EV93 predicts that a (101̄0)-oriented film of Ga₆RhSr₂ (thickness: approx. 10 Å, indexing: ordered cell, substitution: Sn for outermost Ga) has a work function Φ of 2.76 eV.

PBEsol gives ordered Ga₀.₆₂₅Al₀.₃₇₅As₀.₇₅Sb₀.₂₅ in Pm a unit-cell parameter a of 8.189 Å, a unit-cell edge length b of 4.093 Å and a unit-cell edge length c of 12.21 Å.

rMS-RPBEl gives cadmium at the indium position (CdIn) in InCu₆O₈ in Fm3̄m (1/4 substitution) a N(E) within ~0.4 eV of EF of 0.436 states/eV per atom.

PBEsol predicts that NiLa₂ in C2/m has a unit-cell parameter a of 11.92 Å, a unit-cell edge length b of 3.755 Å and a unit-cell edge length c of 8.732 Å.

HSE06 gives a CuMgP(112̄0) slab in P6₃mc (slab thickness = 3.9 Å) an E_vac − E_CBM of 3.60 eV.

PBEsol gives a (110)-oriented film of AuLa₂Ge (thickness: approx. 10 Å, indexing: ordered cell, substitution: Ce for outermost La) an average nearest-neighbor distance ⟨dNN⟩ of 3.036 Å, a thickness between the outermost atoms of 7.848 Å and a substituent–host NN distance in the slab of 2.929 Å.

LDA+U predicts that the (110) surface of NiWO4 in P2/c (10.6 Å film) (remark: not the ground state) has a magnetic moment of 0.33 Bohr magnetons per atom.

SOGGA gives Fe₉Se₄S₄ in I4/mmm (remark: doubtful: it includes the strain energy of another functional's geometry) a mixing energy relative to Fe₉Se₈ and Fe₉S₈ in the Fm3̄m structure of 6.979 meV per atom.